Computed values

Task: estimate the B3LYP-D4/C-PCM result for intermediate 2 for HF₂⁻/NH₄⁺ cleavage of the Si–Ge bond in SiH₃–GeH₃, a cluster model of SiGe, in water (3 further explicit waters, etchant at 1 mol/L, its parts already together, associative path; at this point: with the bond broken and a new group on the center).
Answer: Si-Ge distance (bond to the leaving group) 4.161 Å, Si-F distance (new bond) 1.658 Å and angle between the new bond and the bond to the leaving group 97 degrees

Q: What does HSE06 give for Ga on Si's site next to interstitial Mn in diamond cubic Si (space group Fd-3m) (charge +1, spin 5/2, about C3v symmetry, nucleus: Mn with 1 Ga at 2.47 Å and 9 Si at 2.52 to 2.82 Å, part of the defect and with the most spin) (remark: transition-metal guests' couplings missed their lab check; the orbital term is left out, and may be large)?
A: The isotropic ⁵⁵Mn hyperfine coupling a is -89.9 MHz and the axial ⁵⁵Mn hyperfine coupling b (A∥ = a + 2b) is -0.79 MHz.

Q: What does r2SCAN give for Pd hopping between interstitial positions in zinc blende BN (path: the lowest for long-range travel, charge 0) (remark: not checked against measurements)?
A: The migration barrier is 2.32 eV, the migration volume (positive if pressure raises the barrier) is -0.7 Å³, the slope of the migration barrier with tensile biaxial strain in the (001) plane (minimum over orientations) is -30 meV/%, the slope of the migration barrier with tensile biaxial strain in the (001) plane (maximum over orientations) is 58 meV/%, the slope of the migration barrier with tensile strain under uniaxial stress along [110] (minimum over orientations) is -45 meV/% and the slope of the migration barrier with tensile strain under uniaxial stress along [110] (maximum over orientations) is 66 meV/%.

Task: estimate the HSE06 result for C on the O site paired with an O monovacancy in polar orthorhombic HfO₂ (space group Pca2₁) (charge +3, spin 1/2, on the O site with 3 Hf at a mean 2.10 Å and the O site with 4 Hf at a mean 2.18 Å, about C1 symmetry, nucleus: O with 3 Hf at 2.03 to 2.14 Å, 2.66 Å from the atom with the most spin) (remark: the electron may be partly the host's own).
Answer: net p spin on the atom (in its PAW sphere) 0.024 electrons

Q: What does r2SCAN+rVV10 give for a gain peak (mostly the Si-C stretch of C bonded to two C and Si) in the infrared difference spectrum (after less before, reacting groups only, field normal to the surface, 20 cm-1 line width) of the step O-H* + SiPh(OMe)3 → O-SiPh(OMe)2* + MeOH on amorphous SiO2 with 4.1 OH per nm² (1.5 nm² cell) (remark: not checked against measurements; one small patch, and a learned potential made the glass; the product may have lower forms)?
A: The infrared intensity gained (per cell, as that of one line of the same height) is 14 km/mol.

Task: estimate the harmonic transition-state theory on r2SCAN+rVV10//rev-vdW-DF2 result for the reaction cyclo[CH2CH2CHCHCH2CHCHCH]* + O* → cyclo[CH2CHCHCH2CHCHCHCH]* + OH* on Rh(100) (remark: the same calculation in rev-vdW-DF2 missed its lab check on barriers).
Answer: log10 of the forward rate constant in s⁻¹ (200 °C, per site at unit coverages) 3.8, log10 of the forward rate constant in s⁻¹ (300 °C, per site at unit coverages) 5.3, log10 of the forward rate constant in s⁻¹ (400 °C, per site at unit coverages) 6.4 and log10 of the backward rate constant in s⁻¹ (300 °C, per site at unit coverages) -0.6

Task: estimate the transition-state theory with Eckart tunneling on ωB97M-V//ωB97X-D3(BJ) result for the gas-phase protolysis WF4I2 + HI → WF3I3 + HF (remark: this method missed its lab check on rates).
Answer: log10 of the reaction probability per collision (100 °C, high-pressure limit) -19.9, log10 of the reaction probability per collision (200 °C, high-pressure limit) -16.5, log10 of the reaction probability per collision (300 °C, high-pressure limit) -14.2 and log10 of the reaction probability per collision (400 °C, high-pressure limit) -12.6

Task: estimate the r2SCAN+rVV10 result for an adsorbed Ag monomer on Cu(111) stretched biaxially by 3% (remark: not checked against measurements).
Answer: hopping diffusion barrier in the easiest direction 0.051 eV

Q: What does optB88-vdW//rev-vdW-DF2 give for the dissociation of adsorbed HCOOH to adsorbed HCOO and H on Mo(321) with 1.8 preadsorbed acetylacetonate ligands per nm² (1.67 nm² cell, acac: acetylacetonate) (remark: the same calculation in rev-vdW-DF2 missed its lab check on clean surfaces' barriers; the layer has a lower arrangement that the search missed)?
A: The activation barrier from the adsorbed reactant is 0.56 eV and the reverse activation barrier from the separately adsorbed products is 2.02 eV.

Q: What does HISS give for N on O's site in MgO (space group Fm-3m) (net spin 1 μB at charge +4 and 0 μB at charge +3) (remark: it has rearranged away from the named sites; an unsure charge correction; such values missed their lab check)?
A: The vertical emission energy if radiative (electron capture at charge +4) is 5.28 eV and the vertical photoionization energy (hole release from charge +4) is 2.53 eV.

Task: estimate the ωB97M-V//r2SCAN+rVV10 result for the reaction Hf* + DME(g) → Hf(DME)* (DME = 1,2-dimethoxyethane) at a top Hf atom (originally bonded to 6 F) on HfF4(100) (1.52 nm² cell) (remark: not checked against measurements).
Answer: reaction energy of the ligand's uptake -2.21 eV

Q: What does r2SCAN give for F on the N site paired with Li on the Ga site in alpha-GaN (charge 0, Cs symmetry, local vibrational mode: the 2nd highest of 6, mostly of atoms other than the defect's Li and F) (remark: may lie within the host's longitudinal optical band)?
A: The share of the mode's kinetic energy (on an N 1.97 Å from the defect's Li) is 0.40, the share of the mode's kinetic energy (on an N 1.96 Å from the defect's Li, the higher in share of 2 such) is 0.09, the share of the mode's kinetic energy (on an N 1.96 Å from the defect's Li, the lower in share of 2 such) is 0.09 and the share of the mode's kinetic energy (on a nearby Ga) is 0.03.